Calculated properties

| compound | space group | case | method | result |
|---|---|---|---|---|
| orthorhombic ordered Sn0.1Ge0.9 | Imm2 | uniaxial [001] strain of +0.8% | DFT (PBEsol) | d_max from Ge to its first coordination shell 2.632 Å; mean strain normal to the load axis -0.221 % |
| trigonal AlB5N6 | P31m | - | AM05 | calculated E_gap 5.0 eV |
| trigonal GaAl2P2As | P3m1 | - | DFT (PBEsol) | volume per atom 21 Å3/atom |
| monoclinic In4Ga3BN8 | Pm | - | HSE06@PBE | calculated smallest valence-to-conduction band gap at the same k-point 1.318 eV |